First-principles data

Crystal; Space group; System; Method; Remark; Result
(212)-oriented BaCdSe2 surface; Pnma; -; r²SCAN+rVV10; -; ionization potential 4.76 eV
(213)-oriented SrCrO4 surface; I41/a; spin polarisation off; DFT (r2SCAN); -; surface energy 0.47 J/m²
chalcopyrite CuGaSe2; I-42d; neutral Ga vacancy; r²SCAN+rVV10; -; change of the net moment by a vacancy 0.00 μB
Sr3Fe2TeO9; P-3m1; -; DFT (r2SCAN); -; formation energy -2.29 eV per atom
PbBiVO5; C2/m; -; DFT (r2SCAN); -; "depth of the self-trapped hole's level 1.37 eV; hole self-trapping energy 0.33 eV"
Zr8C4N3; R-3m; -; DFT (r2SCAN); -; bulk modulus 220 GPa
PbTiTeO6; P-31c; -; DFT (r2SCAN); -; formation energy -1.93 eV per atom
(102)-oriented La4Cu3Si surface; Pm; -; DFT (r2SCAN); -; surface energy 0.93 J/m²
Pb3As2Te2S4; R-3m; -; r²SCAN+rVV10; -; bulk modulus 43 GPa
Ba3Ir2Ga; P4/mmm; -; DFT (r2SCAN); -; "shear modulus 11 GPa; Young's modulus 31 GPa"
(10-14)-oriented Zr3Ru4In surface; R-3m; -; DFT (r2SCAN); -; work function 3.90 eV
DyCrO3; Pnma; -; r²SCAN+rVV10; 4f moments left out; net magnetic moment 0.00 μB per atom